First-principles data

With PBEsol ΔSCF on r2SCAN+rVV10 geometries, we obtain for a surface Ru atom (bonded to O and 9 Ru, and to Zn of the adsorbate; 1.1 Å below the adsorbate-free surface's top heavy atom; one of 3 alike) beside reacted ZnMe2 (split into CH3Zn (on Ru) and CH3 (on Ru)) on Ru(0001) surface with a 1/4 ML p(2×2) oxygen adlayer in hcp hollow sites (coverage 0.99 × 10¹⁴ cm⁻²) (remark: its lab check passed, but had no case like this; other products may be lower) a Ru 3d5/2 BE (vs. E$_F$, one-point calibration to experiment) of 280.00 eV and a Ru 3d5/2 binding energy shift relative to the substrate peak of 0.00 eV.